Simulation summary

1. amorphous Al2O3 film surface carrying 7.2 fluorine atoms per nm², reaction Al* + 3 F* + 3 Zn(C2H5)2(g) → Al vacancy + Al(C2H5)3(g) + 3 ZnF(C2H5)(g) at a top Al atom (originally bonded to 2 O and 2 F), lateral cell area of 1.11 nm²: r2SCAN+rVV10 (remark: this method missed its lab check on which materials etch; one patch of a glass that a learned potential made; the surface is metastable, as it has a lower form) overall reaction energy, normalized per atom removed 5.63 eV
2. subsurface fluorine occupying an interstitial position in Si-terminated NiSi2(111), F: 2.0 at./nm², strongest-binding site 2.58–5.16 Å deep: rev-vdW-DF2 (remark: this method missed its lab check on pure metals) fluorine incorporation energy for μ_F = E(HF) − ½ E(H2) (gas-phase references, negative if exothermic) 2.00 eV, ΔE relative to on-surface F 3.52 eV
3. bare Mo(110) slab, Al atom (bonded to 3 C, and to 3 Mo of the surface) of intact adsorbed AlEt3, coverage 0.89 × 10¹⁴ cm⁻²: PBEsol ΔSCF on r2SCAN+rVV10 geometries (remark: its lab check passed, but had no case like this; its calibration, in a metal, may not carry over; at best metastable, as a reacted form is lower) Al 2p3/2 XPS peak position on a Fermi-referenced binding-energy scale calibrated with one measured line 71.98 eV
4. bare TiN(100), reaction IMe → C5H8N2* (in which its C bonds to the surface's N; IMe = 1,3-dimethylimidazol-2-ylidene), 1.16 nm² cell: optB88-vdW//r2SCAN+rVV10 (remark: not checked against measurements) adsorbed-product state energy with respect to the isolated reactants -1.23 eV
5. gaseous Ru(allyl)2⁺, doublet, cation of: bis(allyl)ruthenium: ωB97X-D3(BJ) zero-point vibrational energy (ZPVE) 3.893 eV
6. ZnInGaO4 in R3m, substitutional Zr impurity at the Zn site, orientationally averaged, ordered configuration, 1×10²⁰ cm⁻³ defects in the +2 charge state, without scattering by free carriers: HSE06 (partly with r2SCAN force constants) + T-matrix and Boltzmann transport (remark: the same calculation in r2SCAN missed its lab check on dopants that give free carriers; the real, disordered material conducts heat much less well) phonon thermal conductivity at 300 K with the defect's mass mismatch but unchanged force constants 24.6 W/m·K
7. α-cristobalite SiO2(101) with 4.9 single silanols per nm², after replacing 1.2 OH per nm² by Cl, 1.63 nm² cell: HSE06//r2SCAN+rVV10 vacuum-referenced valence-band maximum (VBM) of the slab -9.04 eV, conduction band edge position of the slab vs. vacuum -1.42 eV
8. decomposition of surface-bound CH2CH to surface-bound C2H2 and hydrogen adatom on Ru(0001): optB88-vdW//rev-vdW-DF2 (remark: the same calculation in rev-vdW-DF2 missed its lab check) forward activation barrier from the adsorbed reactant 0.42 eV
9. W(110) (clean surface), reaction PhCOOH → C7H5O2* + H* (by O-H scission; PhCOOH = benzoic acid), 1.13 nm² periodic slab, gas held at 10 Pa: transition-state theory on rev-vdW-DF2//r2SCAN+rVV10 (remark: this method missed its lab check on sticking probabilities) Arrhenius activation energy E_a with the adsorbed state as initial state, T = 250 °C 0.24 eV, log10 of the surface reaction rate constant relative to the adsorbed state, k in s⁻¹, T = 250 °C 10.8, log10(k_rev/s⁻¹) at 250 °C -2.1, log10 γ (γ = reaction probability per collision) at 250 °C 0.0
10. diamond cubic Si in Fd-3m, Sn on Si's site next to interstitial H, charge 0, spin 1/2, about C3v symmetry, nucleus: Si with 3 Si at 2.34 to 2.35 Å and 1 Sn at 2.55 Å, 2.55 Å from the atom with the most spin, mean of 3 alike: DD-PBE0 on HSE06 geometries (remark: this charge is never the stable one; sensitive to the k-mesh) local spin population from Voronoi analysis 0.034 electrons
11. loss of NO from W(CO)(NO) to give W(CO) in the gas phase: B2GP-PLYP-D3(BJ)//ωB97X-D3(BJ) (remark: not checked against measurements; spin-contaminated; a ground state's spin is unsure) bond strength (BDE, 0 K) 3.54 eV
12. ZrSi2 in Cmcm, substitutional Ni impurity at the Si site, Si (4c), 1NN: Si, 2.60 Å: DFT (r2SCAN) relaxation volume in a 216-site supercell -3.3 Å^3, d_min(defect–Si) 2.44 angstrom, net atomic charge of the Ni defect atom from Bader analysis -0.51 e
13. gas-phase reaction InMe2(OiPr) + HF → InMeF(OiPr) + CH4: PBE0-D3(BJ) (remark: not checked against measurements) enthalpy change of the reaction at 298 K -90.6 kJ mol⁻¹, entropy change of the reaction at 298 K and 1 bar -19 J/(mol K)
14. baddeleyite-type HfO2, complex of a substitutional F impurity at the O site and H at an interstitial site, charge 0, on the O site with 3 Hf at 2.04 to 2.14 Å, atom: O with 4 Hf at 2.07 to 2.27 Å, 3.9 Å from the defect: HSE06 ΔSCF on r2SCAN geometries (remark: such values missed their lab check) oxygen 1s core-electron binding energy minus its value at the same site in the defect-free lattice 0.28 eV, O 1s core-level binding energy shift relative to the average over O sites in the perfect crystal 0.54 eV
15. abstraction InCl3(g) + CH3(g) → InCl2(g) + CH3Cl(g): ωB97M-V//ωB97X-D3(BJ) (remark: this method missed its lab check on activation energies) ΔH‡(298 K) relative to separated reactants on the doublet surface 60.0 kJ mol⁻¹
16. the gas-phase protolysis Al(C2H5)3 + N2H4 → Al(NH2NH)(C2H5)2 + C2H6: CCSD(T)//ωB97X-D3(BJ) ΔH of reaction at 298 K -115.9 kJ mol⁻¹
17. rs-Al0.75Sc0.25N with 12.5% Zr and 4.17% charge-compensating vacancies on the cation sites, fully relaxed Al28Sc12Zr6N48 supercell, one special quasi-random structure: DFT (LDA) (remark: not checked against measurements) cell length a 4.226 angstrom
18. substitutional H on an O site in amorphous indium zinc oxide (In/Zn = 5/1): hybrid DFT (HSE06) (remark: a learned potential made the glass; not checked against measurements; the RPA puts such levels lower in energy; leaves out sites that trap nothing; some of its traps are shallow in r2SCAN, and may ionise in a larger cell) standard deviation of the ε(+1/-1) transition level across defect sites 0.30 eV, std. dev. of ε(+1/-1) across sites, each charge state taken after any hop to lower energy 0.23 eV
19. aniline adsorbed on bare RuAl(110), coverage 1.00 per nm², intact: r2SCAN+rVV10 (remark: this method missed its lab check) adsorption energy, defined as E(adsorbate/surface) − E(surface) − E(free adsorbate) -2.38 eV
20. Si(SiH3)3-Cl + H2O (aqueous Si-Cl cleavage assisted by HF, cluster model of halogen-etched Si), associative attack at 1 molar etchant, with 3 more water molecules included explicitly: ωB97M-V/SMD//B3LYP-D4 (remark: this method missed its lab check; the vibrations don't confirm a saddle) relative Gibbs energy of TS1 (Si-O formation, 25 °C, separated reactants taken as zero) 34.6 kJ mol⁻¹
21. SiH2CH2CHCH2* → SiHCH2CHCH2* + H* on Ni/Si-terminated NiSi(111): RPBE//rev-vdW-DF2 (remark: not checked against measurements; the surface itself rearranges) reaction energy for separately adsorbed reactants and products -0.64 eV
22. a free-standing (111) film of 5 cation layers cut from non-polar orthorhombic (Pbcn) ZrO2, indexed on a 5.0 × 5.6 × 5.2 Å cell, with 2 × (O replaced by NH) on each face per 48 Å² cell: r2SCAN+rVV10 (remark: not checked against measurements; the Pbcn crystal isn't quite a minimum; it may have no barrier to the lower form; only metastable) average Bader charge on the cations of cation plane 1, counting inwards from the surface (mean of the two sides) 2.58 e, average Bader charge on the cations of cation plane 2, counting inwards from the surface (mean of the two sides) 2.67 e, average Bader charge on the cations of cation plane 3, counting inwards from the surface (mean of the two sides) 2.69 e
23. amorphous multicomponent oxide with In, Ga and Zn cations in a mole ratio of 3:1:1, O atom (bonded to 2 Ga and 1 Zn; 3.48 Å from the defect) at an O vacancy holding one H (charge +1; as H on metal; the missing O was bonded to 2 In and 2 Zn; nearest metals Zn at 1.8 Å, In at 2.2 Å, Zn at 2.6 Å, In at 3.1 Å and Ga at 3.1 Å): LAK on r2SCAN geometries (remark: such values missed their lab check; a learned potential made the glass) ¹⁷O C_Q 4.48 MHz
24. RuSi in Pm-3m, freestanding nanowire (growth direction [100], diameter 0.93 nm), 16 atoms per unit cell, composition Ru8Si8: RPBE on rescaled r2SCAN geometries (remark: this method missed its lab check on elements' work functions) electron work function 4.40 eV